formula; system; method; remark; ΔE_diss(0 K) [eV]
gas-phase dissociation Co(C2Me2)(CO)2(NO)⁻ → Co(C2Me2)(CO)(NO)⁻ + CO; C2Me2: 2-butyne; ωB97M-V//ωB97X-D3(BJ); "not checked against measurements; the double hybrid and the other functionals disagree; spin-contaminated"; 0.83
gas-phase dissociation SiMe3(hfac)⁺ (in loosely held pieces) → SiMe2(hfac) + CH3⁺; hfac: hexafluoroacetylacetonato; ωB97M-V//ωB97X-D3(BJ); not checked against measurements; 2.77
gas-phase dissociation Zr(NMe2)3(O2CH)⁺ → Zr(NMe2)2(O2CH) + NMe2⁺ (rearranged); -; ωB97M-V//ωB97X-D3(BJ); not checked against measurements; 2.66
the gas-phase dissociation CoCp(thf)⁺ → CoCp + THF⁺; thf: tetrahydrofuran; ωB97M-V//ωB97X-D3(BJ); not checked against measurements; 4.78
the gas-phase dissociation Sb(OH)(OiPr)2⁺ → Sb(OH)(OiPr)⁺ + OiPr; -; ωB97M-V//ωB97X-D3(BJ); not checked against measurements; 1.45
the gas-phase dissociation Cr(CO)5(CNMe)⁺ → Cr(CO)5⁺ + CNMe; CNMe: methyl isocyanide; ωB97M-V//ωB97X-D3(BJ); "not checked against measurements; far from the other functionals; the double hybrid and the other functionals disagree; a ground state's spin is unsure"; 2.34
the gas-phase dissociation Nb(SiMe3)Cl4⁻ → NbCl4 + SiMe3⁻; -; ωB97M-V//ωB97X-D3(BJ); not checked against measurements; 3.47
gas-phase dissociation TiH(iPr)3⁺ (rearranged) → Ti(iPr)3 + H⁺; -; ωB97M-V//ωB97X-D3(BJ); not checked against measurements; 10.66
gas-phase dissociation PCl2(SMe)⁺ → PCl2 + SMe⁺ (rearranged); -; ωB97M-V//ωB97X-D3(BJ); not checked against measurements; 1.56
gas-phase dissociation CrO2(NMe2)2⁻ → CrO(NMe2)2⁻ + O; -; ωB97M-V//ωB97X-D3(BJ); "not checked against measurements; the double hybrid and the other functionals disagree"; 5.38
gas-phase dissociation WO2(NMe2)⁺ → WO2 + NMe2⁺ (rearranged); -; ωB97M-V//ωB97X-D3(BJ); "not checked against measurements; spin-contaminated"; 1.82
gas-phase dissociation Si(NMe2)⁺ → Si + NMe2⁺ (rearranged); -; ωB97M-V//ωB97X-D3(BJ); not checked against measurements; 3.46
gas-phase dissociation Mo(CO)5(SMe2)⁺ → Mo(CO)5⁺ + Me2S; -; ωB97M-V//ωB97X-D3(BJ); "not checked against measurements; far from the other functionals"; 2.06